Simulation summary

[PBEsol+DMFT] RhPt3 in Cmmm, no. 65: maximum PM-phase persistent d-shell moment = 0.256 μB, largest instantaneous d-electron local moment = 1.301 μB, m*/m_band = 1.104